Computed values

PtPd4Bi (C2/m), (100) surface, 9.3 Å film; PBEsol; surface energy: 1.19 J/m²